nitrogen (N) in C2/m, under 1 GPa pressure | GLLB-SC (remark: doubtful: the differences between the cells may be largely numerical noise or rounding) | hole eff. mass (directional harmonic avg.) 5.101 mₑ
B2 strontium telluride, under 1 GPa pressure | DFT-PBEsol (remark: doubtful: the gap is so narrow that the bands may be inverted) | hole eff. mass (directional harmonic avg.) 0.241 mₑ